{"compound": "bare GaAs (110) substrate", "system": "surface Ga atom (bonded to 3 As, and to Cl of the adsorbate; 0.4 Å below the adsorbate-free surface's top heavy atom) beside intact adsorbed AlMe2Cl, 0.74 nm⁻² coverage", "method": "r2SCAN ΔSCF on r2SCAN+rVV10 geometries", "remark": "its lab check passed, but had no case like this", "Ga 2p3/2 relative binding energy (substrate line set to zero) [eV]": 0.14, "Ga 2p3/2 CLS in the initial-state approximation, relative to the substrate peak [eV]": -0.17, "Ga 2p3/2 XPS shift due to final-state effects, measured from the substrate's own peak [eV]": 0.31}
{"compound": "bare GaN (10-10) substrate", "system": "surface Ga atom (bonded to 3 N, and to O of the adsorbate; level with the adsorbate-free surface's top heavy atom) beside intact adsorbed iPrOH, 1.01 nm⁻² coverage", "method": "PBEsol ΔSCF on r2SCAN+rVV10 geometries", "remark": "its lab check passed, but had no case like this; at best metastable, as a reacted form is lower", "Ga 2p3/2 relative binding energy (substrate line set to zero) [eV]": 0.30}